First-principles data

formula, system, theory, remark, result
otherwise hydrogen-covered germanium (110) surface, "reaction Si2H5* + H* → SiH2* + SiH4(g) (elimination from an adsorbed fragment; the group's SiH3 leaves with the other site's H) at two bonded surface atoms (Ge-Si2H5 and Ge-H), in-plane supercell area 1.36 nm²", HSE06-D3(BJ)//r2SCAN+rVV10, not checked against measurements; other bonds change too, backward barrier from the adsorbed products 0.70 eV
(0001) surface of β-Si3N4 with 6.0 NH2 nm⁻² and 6.0 NH nm⁻², "etch step (*N)2(*NH)Si(NH2) + HCl(g) + H2O(g) → (*N)2(*NH)SiCl + H2O(g) + NH3(g) (HCl replacing NH2, with H2O as the proton's relay), 1.50 nm² slab cell", rev-vdW-DF2//r2SCAN+rVV10, r2SCAN+rVV10 missed its lab check on barriers; a higher saddle may lie on the way; the saddle covers only a later part of the step; the saddle covers only part of the step, backward barrier from the adsorbed product state 1.44 eV
α-quartz SiO2(10-10) at a vicinal silanol density of 7.6 nm⁻², "reaction O-H* + SiMe3(NMe2) → O-SiMe3* + HNMe2 (first ligand exchange), in-plane supercell area 1.31 nm²", rev-vdW-DF2//r2SCAN+rVV10, r2SCAN+rVV10 missed its lab check on barriers; a barrierless path may exist; a higher saddle may lie on the way; a lower path may exist; other bonds change too; the saddle covers only a later part of the step; the saddle covers only part of the step, backward barrier from the adsorbed products 1.73 eV
near-interface Si dangling-bond defect backed by one Si and two O in SiO2 on Si(110), "1.4 Å into the amorphous SiO2 from interface 1, total charge 0, reaction: among the atoms of Si• + H2S, a step that breaks S-H and forms Si-H", HSE06, one path at one site in one model; a more direct path may be much lower; the products have a lower arrangement; not checked against measurements, barrier height for the reverse reaction 0.34 eV
"Si0.5Ge0.5(100)-(2×1), with one F on each dimer atom", "etch step (*Ge)GeF3 + *Ge-F → *Ge + *Ge + GeF4(g) (GeF4 leaving, with a neighbour's F; once the site has reacted with 2 F2), 1.22 nm² cell", HSE06-D3(BJ)//r2SCAN+rVV10 with a ωB97M-V cluster correction, r2SCAN+rVV10 missed its lab check on barriers; a higher saddle may lie on the way; one random arrangement of the alloy; the saddle covers only a later part of the step; the saddle covers only part of the step, backward barrier from the adsorbed product state 0.45 eV
(2×1) Si(100) with one bromine atom chemisorbed on each atom of the surface dimers, "etch step (*Si)2(*SiBr)SiBr + H2O(g) → (*Si)2(*SiBr)Si(OH) + HBr(g) (H2O replacing Br), A_cell = 1.18 nm²", rev-vdW-DF2//r2SCAN+rVV10, r2SCAN+rVV10 missed its lab check on barriers; a higher saddle may lie on the way; the saddle covers only a later part of the step; the saddle covers only part of the step; the saddle may be that of another motion, backward barrier from the surface-bound products 0.65 eV